wurtzite Al0.75Sc0.25N co-doped with Ca (2.08% of cation sites) and Si (2.08% of cation sites) (fully relaxed, one Al34Sc12SiCaN48 SQS, lowest unconstrained polarization switching pathway found for 48 f.u.) was studied in HSE06 on r²SCAN+rVV10 geometries (remark: not checked against measurements), where its polarization switching barrier equals 69.6 meV per formula unit.